tremolite Ca$_{2}$Mg$_{5}$Si$_{8}$O$_{24}$H$_{2}$; DFT (r2SCAN); shear modulus: 60.2 GPa; Young's modulus: 146 GPa; Poisson ratio: 0.22; density: 2.97 g/cm³; hydrostatic bulk modulus: 80.4 GPa; universal anisotropy index: 0.73 [experiment: density = 3 g/cm³ (tremolite, specific gravity of mineral), bulk modulus = 85 GPa (tremolite, single crystal, static compression XRD)]
Zr$_{8}$C$_{4}$N$_{3}$ in C2/m; DFT (r2SCAN); elastic constant (C46): 0.3 GPa